DFT results

compound & symmetry & theory & remark & result \\
\hline
LiZn2InO4 & I-42m & PBEsol & doubtful & mean electronic relative permittivity 4.755; long-wavelength refractive index (mean over directions) 2.181 \\
YTiCu2 & P4/mmm & PET-OMat-S (machine-learned potential) & - & elastic constant C44 36.25 GPa; Poisson's ratio (Hill average) 0.331; longitudinal speed of sound in a polycrystal 4.613 km/s; transverse speed of sound in a polycrystal 2.320 km/s; elastic Debye temperature 298.3 K \\
ordered Ta0.5Nb1.5CAs & P3m1 & LDA & - & calculated band gap 0.00 eV \\
IrPtAl2 intermetallic & Cmme & PET-OMAD-S (machine-learned potential) & - & shear modulus (Hill average) 83.87 GPa; Young's modulus (Hill average) 220.6 GPa; highest zone-centre vibration of the computed cell 423.3 cm⁻¹; Poisson's ratio (Hill average) 0.315; longitudinal speed of sound in a polycrystal 4.897 km/s; transverse speed of sound in a polycrystal 2.545 km/s \\